{"compound": "Ir4CdAlB4", "space_group": "C2/m, No. 12", "method": "GGA-PBEsol", "formation energy [eV/atom]": -0.3}
{"compound": "MoReS2Se2", "space_group": "P-6m2", "method": "optB86b-vdW", "formation energy [eV/atom]": -0.6}
{"compound": "high-temperature hexagonal cesium copper trichloride", "space_group": "P63/mmc, No. 194", "method": "GGA-PBE", "formation energy [eV/atom]": -1.1}
{"compound": "MnSbO3", "space_group": "C2/c, No. 15", "system": "ferromagnetic", "method": "r2SCAN meta-GGA", "remark": "doubtful: it includes the strain energy of another functional's geometry", "formation energy [eV/atom]": -1.7}
{"compound": "H2ZnSiO4", "space_group": "Pm, No. 6", "method": "MACE-MPA-0 (machine-learned potential)", "formation energy [eV/atom]": -1.8}
{"compound": "NaScN2I2", "space_group": "P4/mbm, No. 127", "method": "PET-OMat-S (machine-learned potential)", "formation energy [eV/atom]": -0.9}
{"compound": "SrMn2BiO6", "space_group": "I4mm, No. 107", "system": "ferromagnetic", "method": "DFT-LDA", "formation energy [eV/atom]": -2.1}
{"compound": "D019 V3Sn", "space_group": "P63/mmc", "method": "LAK", "remark": "doubtful: it includes the strain energy of another functional's geometry", "formation energy [eV/atom]": 0.0, "experiment": "V3Sn (cubic, Pm-3n): formation enthalpy -66.9 kJ/mol, or -0.173 eV/atom (298 K)"}
{"compound": "Rb2CoZnF6", "space_group": "P4/mmm, No. 123", "method": "PBE+U", "formation energy [eV/atom]": -2.7}
{"compound": "Ga5AlN5Sb", "space_group": "P3m1, No. 156", "method": "GGA-PBEsol", "formation energy [eV/atom]": -0.5}
{"compound": "GaAlNSb", "space_group": "R3m, No. 160", "method": "GGA-PBE", "formation energy [eV/atom]": 0.1}
{"compound": "TiAlN2", "space_group": "R3m, No. 160", "method": "PET-MAD-S 1.6 (machine-learned potential)", "formation energy [eV/atom]": -1.5}
{"compound": "ordered YSc1.5Ga0.5N3", "space_group": "Cm, No. 8", "method": "GGA-PBE", "formation energy [eV/atom]": -1.5}
{"compound": "MgZn4O5", "space_group": "I-4m2", "method": "r2SCAN meta-GGA", "formation energy [eV/atom]": -1.9}
{"compound": "Dy2Co3Ga9", "space_group": "Cmcm", "method": "GGA-PBE", "formation energy [eV/atom]": -0.5}
{"compound": "CuZn4As3", "space_group": "P-6m2, No. 187", "method": "AM05", "remark": "doubtful: it includes the strain energy of another functional's geometry", "formation energy [eV/atom]": 0.2}
{"compound": "LaBiAl2O6", "space_group": "P4/mmm", "method": "GGA-PBEsol", "remark": "doubtful: it includes the strain energy of another functional's geometry", "formation energy [eV/atom]": -2.7}
{"compound": "Ba2Pd4PGe3", "space_group": "P4mm, No. 99", "method": "PET-OMat-S (machine-learned potential)", "formation energy [eV/atom]": -0.7}
{"compound": "GaAlBAs3", "space_group": "P63mc", "method": "optB88-vdW", "remark": "doubtful: it includes the strain energy of another functional's geometry", "formation energy [eV/atom]": 0.1}
{"compound": "CdHgTe2", "space_group": "P-6m2", "system": "started as Amm2", "method": "GGA-PBE", "formation energy [eV/atom]": -0.2}
{"compound": "CuGaO2 (copper gallium oxide)", "space_group": "P3m1, No. 156", "method": "DFT-LDA", "formation energy [eV/atom]": -1.3}
{"compound": "MoHfCN", "space_group": "I-4m2", "method": "GGA-PBEsol", "formation energy [eV/atom]": -0.8}
{"compound": "Ag2InSn", "space_group": "P3m1", "method": "GGA-PBEsol", "formation energy [eV/atom]": 0.0}
{"compound": "GaBNP", "space_group": "P3m1, No. 156", "method": "r2SCAN+rVV10", "formation energy [eV/atom]": -0.4}
{"compound": "Fe2CoNiB4", "space_group": "Pm, No. 6", "method": "r2SCAN meta-GGA", "remark": "doubtful: it includes the strain energy of another functional's geometry", "formation energy [eV/atom]": -0.2}
{"compound": "PbHgTe2", "space_group": "R3m, No. 160", "method": "SevenNet-0+D3(BJ) (machine-learned potential)", "remark": "doubtful: it relaxed to a cell whose proportions differ from the given one's by over 8%", "formation energy [eV/atom]": -0.1}
{"compound": "ordered InP0.5Sb0.5", "space_group": "P-4m2, No. 115", "method": "GGA-PBE", "formation energy [eV/atom]": -0.1}
{"compound": "ordered Nb0.5Ta0.5Si", "space_group": "Amm2, No. 38", "method": "GGA-PBE", "formation energy [eV/atom]": -0.3}
{"compound": "PbCaZrNbO6", "space_group": "F-43m, No. 216", "method": "GGA-PBEsol", "formation energy [eV/atom]": -2.7}
{"compound": "CuCoAl2", "space_group": "P4/mmm, No. 123", "method": "PET-OMat-S (machine-learned potential)", "formation energy [eV/atom]": -0.4}
{"compound": "InBN2", "space_group": "P-62m, No. 189", "method": "PET-MAD-S 1.6 (machine-learned potential)", "remark": "doubtful: it includes the strain energy of another functional's geometry", "formation energy [eV/atom]": -0.2}
{"compound": "WSi2 (tungsten disilicide)", "space_group": "P6/mmm, No. 191", "method": "GGA-PBEsol", "formation energy [eV/atom]": 0.2, "experiment": "WSi2 (I4/mmm): formation enthalpy -91.8 kJ/mol"}